First-principles data

formula & symmetry & system & functional & remark & result \\
\hline
FeNiSi2 & P21 & (001) surface, 13.4 Å film & DFT (PBE) & doubtful & mean NN distance 2.293 angstrom; distance between the top and bottom atomic planes of the slab 12.58 angstrom; shortest nearest-neighbor distance 2.236 angstrom \\
Ba$_4$ICl$_7$ & Pm & - & r2SCAN meta-GGA & - & average electronic part of the relative permittivity 3.209; isotropically averaged refractive index n(λ → ∞) 1.791 \\
Hf$_2$SSe$_3$ & C2/m & nanosheet, layer number N = 1 & PBE+D3(BJ) & - & electron affinity (EA) 5.05 eV \\
Cu$_3$Al & Pmmn & (001) facet, slab thickness = 13.7 Å & r2SCAN meta-GGA & doubtful: it includes the strain energy of another functional's geometry & surface energy γ 1.44 J/m² \\
Ba$_3$SrSi$_8$ & R32 & - & PBE+D3 & doubtful: it includes the strain energy of another functional's geometry & formation energy per atom -0.36 eV per atom \\
AuGa & Pnma & - & DFT (PBE) & - & density of states within about 0.2 eV of the Fermi energy 0.227 states/eV per atom \\
MgZnCd$_6$S$_3$Se$_5$ & Cm & - & DFT (PBE) & - & ρ$_{calc}$ 4.784 g/cm^3; mean NN distance 2.551 angstrom; cell parameter a 28.73 angstrom; b-axis length 4.255 angstrom; unit-cell edge length c 7.375 angstrom; conventional unit cell angle β 104.9 deg \\
CoGe & - & (100) film, about 11 Å thick, with Pt for the outermost Co & DFT (PBEsol) & - & density of states within about 0.2 eV of the Fermi energy 0.523 states/eV per atom \\
InZnSiN$_3$ & Cc & - & DFT (PBEsol) & - & formation energy per atom -0.60 eV per atom \\
orthorhombic perovskite calcium hafnium sulfide & - & - & HSE06@PBE & - & computed E$_{gap}$ 1.52 eV \\
GaTe & - & sheet & MS2 & - & electron affinity (EA) 3.77 eV \\
TiMoC & P3m1 & (11$\bar{2}$0) facet, slab thickness = 6.0 Å & DFT-LDA & doubtful: it includes the strain energy of another functional's geometry & surface energy γ 3.45 J/m² \\
Nb4CN2 & I4/mmm & (100) surface, 11.1 Å film & r2SCAN meta-GGA & - & E$_{vac}$ − E$_F$ 3.31 eV \\
WMoS$_2$Se$_2$ & Pm & nanosheet, 2 layers thick & HSE06@PBE & doubtful & electron affinity (EA) 3.13 eV \\
Mg$_2$ZnCd$_5$O$_8$ & Pm & - & WC & - & E$_{mix}$ (ref. MgZn$_3$O$_4$ and MgCd$_3$O$_4$, both Pm) 8.713 meV per atom \\
ZnPt & - & (001) film, about 7 Å thick, with Hg for the outermost Pt & PW91 & doubtful & density of states within about 0.2 eV of the Fermi energy 0.464 states/eV per atom \\